Computed values

Within scalar-relativistic ωB97M-V, the isolated neutral P–Cr diatomic system (head-on impact, CM-frame energies, lowest electronic state obtained) (remark: not checked against measurements) is found to have a minimum interatomic separation R$_{min}$ in a collision at 1 eV of 1.661 angstrom, a minimum interatomic separation R$_{min}$ in a collision at 3 eV of 1.567 angstrom, a minimum interatomic separation R$_{min}$ in a collision at 10 eV of 1.387 angstrom, a minimum interatomic separation R$_{min}$ in a collision at 30 eV of 1.162 angstrom, a minimum interatomic separation R$_{min}$ in a collision at 100 eV of 0.908 angstrom and a minimum interatomic separation R$_{min}$ in a collision at 300 eV of 0.687 angstrom.
the isolated neutral Cu–Mo diatomic system (head-on impact, CM-frame energies, lowest electronic state obtained) was studied in scalar-relativistic ωB97M-V (remark: not checked against measurements), where its minimum interatomic separation R$_{min}$ in a collision at 1000 eV equals 0.605 angstrom and its minimum interatomic separation R$_{min}$ in a collision at 3000 eV equals 0.4283 angstrom.
an isolated pair of neutral K and V atoms (lowest electronic state found, head-on collision, by centre-of-mass energy) was studied in scalar-relativistic LDA (remark: not checked against measurements), where its minimum interatomic separation R$_{min}$ in a collision at 1 eV equals 1.913 angstrom, its minimum interatomic separation R$_{min}$ in a collision at 3 eV equals 1.712 angstrom, its minimum interatomic separation R$_{min}$ in a collision at 10 eV equals 1.470 angstrom, its minimum interatomic separation R$_{min}$ in a collision at 30 eV equals 1.220 angstrom, its minimum interatomic separation R$_{min}$ in a collision at 100 eV equals 0.930 angstrom and its minimum interatomic separation R$_{min}$ in a collision at 300 eV equals 0.706 angstrom.
Within scalar-relativistic r2SCAN, the isolated neutral Ag–Ba diatomic system (head-on impact, CM-frame energies, lowest electronic state obtained) (remark: not checked against measurements) is found to have a minimum interatomic separation R$_{min}$ in a collision at 1000 eV of 0.729 angstrom and a minimum interatomic separation R$_{min}$ in a collision at 3000 eV of 0.527 angstrom.
Within scalar-relativistic MP2, the isolated neutral Mn–Lu diatomic system (head-on impact, CM-frame energies, lowest electronic state obtained) (remark: not checked against measurements; less sure, as one determinant describes the pair poorly; far from CCSD(T), as second order isn't enough) is found to have a minimum interatomic separation R$_{min}$ in a collision at 3 eV of 1.621 angstrom.
the isolated neutral Ga–Bi diatomic system (head-on impact, CM-frame energies, lowest electronic state obtained) was studied in scalar-relativistic PBE0 (remark: not checked against measurements), where its minimum interatomic separation R$_{min}$ in a collision at 300 eV equals 0.931 angstrom, its minimum interatomic separation R$_{min}$ in a collision at 1000 eV equals 0.689 angstrom and its minimum interatomic separation R$_{min}$ in a collision at 3000 eV equals 0.506 angstrom.
an isolated pair of neutral He and In atoms (lowest electronic state found, head-on collision, by centre-of-mass energy) was studied in scalar-relativistic LDA (remark: not checked against measurements), where its minimum interatomic separation R$_{min}$ in a collision at 1 eV equals 1.771 angstrom, its minimum interatomic separation R$_{min}$ in a collision at 3 eV equals 1.485 angstrom, its minimum interatomic separation R$_{min}$ in a collision at 10 eV equals 1.184 angstrom, its minimum interatomic separation R$_{min}$ in a collision at 30 eV equals 0.927 angstrom, its minimum interatomic separation R$_{min}$ in a collision at 100 eV equals 0.657 angstrom and its minimum interatomic separation R$_{min}$ in a collision at 300 eV equals 0.4515 angstrom.
the isolated neutral Li–B diatomic system (head-on impact, CM-frame energies, lowest electronic state obtained) was studied in scalar-relativistic PBE0 (remark: not checked against measurements), where its minimum interatomic separation R$_{min}$ in a collision at 1000 eV equals 0.1211 angstrom and its minimum interatomic separation R$_{min}$ in a collision at 3000 eV equals 0.0539 angstrom.
Within scalar-relativistic MP2, the isolated neutral Sr–Os diatomic system (head-on impact, CM-frame energies, lowest electronic state obtained) (remark: not checked against measurements) is found to have a minimum interatomic separation R$_{min}$ in a collision at 300 eV of 0.941 angstrom and a minimum interatomic separation R$_{min}$ in a collision at 1000 eV of 0.702 angstrom.
an isolated pair of neutral Sc and Fe atoms (lowest electronic state found, head-on collision, by centre-of-mass energy) was studied in scalar-relativistic PBE0 (remark: not checked against measurements), where its minimum interatomic separation R$_{min}$ in a collision at 1 eV equals 1.529 angstrom, its minimum interatomic separation R$_{min}$ in a collision at 3 eV equals 1.423 angstrom, its minimum interatomic separation R$_{min}$ in a collision at 10 eV equals 1.269 angstrom, its minimum interatomic separation R$_{min}$ in a collision at 30 eV equals 1.099 angstrom, its minimum interatomic separation R$_{min}$ in a collision at 100 eV equals 0.880 angstrom and its minimum interatomic separation R$_{min}$ in a collision at 300 eV equals 0.689 angstrom.
Within scalar-relativistic PBE0, an isolated pair of neutral Ar and Bi atoms (lowest electronic state found, head-on collision, by centre-of-mass energy) (remark: not checked against measurements) is found to have a minimum interatomic separation R$_{min}$ in a collision at 300 eV of 0.892 angstrom, a minimum interatomic separation R$_{min}$ in a collision at 1000 eV of 0.638 angstrom and a minimum interatomic separation R$_{min}$ in a collision at 3000 eV of 0.4445 angstrom.
the isolated neutral N–Se diatomic system (head-on impact, CM-frame energies, lowest electronic state obtained) was studied in scalar-relativistic LDA (remark: not checked against measurements), where its minimum interatomic separation R$_{min}$ in a collision at 1 eV equals 1.271 angstrom, its minimum interatomic separation R$_{min}$ in a collision at 3 eV equals 1.235 angstrom, its minimum interatomic separation R$_{min}$ in a collision at 10 eV equals 1.147 angstrom, its minimum interatomic separation R$_{min}$ in a collision at 30 eV equals 1.010 angstrom, its minimum interatomic separation R$_{min}$ in a collision at 100 eV equals 0.806 angstrom and its minimum interatomic separation R$_{min}$ in a collision at 300 eV equals 0.589 angstrom.
the isolated neutral As–Pd diatomic system (head-on impact, CM-frame energies, lowest electronic state obtained) was studied in scalar-relativistic PBE0 (remark: not checked against measurements), where its minimum interatomic separation R$_{min}$ in a collision at 1000 eV equals 0.633 angstrom and its minimum interatomic separation R$_{min}$ in a collision at 3000 eV equals 0.4578 angstrom.
the isolated neutral Mg–V diatomic system (head-on impact, CM-frame energies, lowest electronic state obtained) was studied in scalar-relativistic Hartree-Fock (remark: not checked against measurements), where its minimum interatomic separation R$_{min}$ in a collision at 1000 eV equals 0.4213 angstrom and its minimum interatomic separation R$_{min}$ in a collision at 3000 eV equals 0.2683 angstrom.
the isolated neutral Ge–Lu diatomic system (head-on impact, CM-frame energies, lowest electronic state obtained) was studied in scalar-relativistic r2SCAN (remark: not checked against measurements), where its minimum interatomic separation R$_{min}$ in a collision at 1000 eV equals 0.660 angstrom and its minimum interatomic separation R$_{min}$ in a collision at 3000 eV equals 0.4834 angstrom.
Within scalar-relativistic CCSD(T), the Zr–Zr pair (neutral atoms, isolated) (head-on impact, CM-frame energies, lowest electronic state obtained) (remark: not checked against measurements) is found to have a minimum interatomic separation R$_{min}$ in a collision at 1 eV of 1.809 angstrom, a minimum interatomic separation R$_{min}$ in a collision at 3 eV of 1.737 angstrom, a minimum interatomic separation R$_{min}$ in a collision at 10 eV of 1.595 angstrom, a minimum interatomic separation R$_{min}$ in a collision at 30 eV of 1.404 angstrom, a minimum interatomic separation R$_{min}$ in a collision at 100 eV of 1.151 angstrom and a minimum interatomic separation R$_{min}$ in a collision at 300 eV of 0.909 angstrom.